DFT results

rev-vdW-DF2 gives GaBN2 (C2/m) (on the lattice of AlBN2) a calculated bandgap of 2.33 eV.
HSE12 gives HfAuAg$_{4}$ intermetallic (F$\bar{4}$3m) a density of states within about 0.2 eV of the Fermi energy of 0.376 states/eV per atom.
WC gives YAgCuPb (F-43m) (remark: without LO-TO splitting) an ω$_{max}$(Γ) of 157 cm⁻¹.
PET-OMat-S (machine-learned potential) gives the lanthanum indium selenide La$_{5}$InSe$_{4}$ (I4/m) (-1% axial strain in the [110] direction) an average volume per atom of 29.8 Å^3/atom.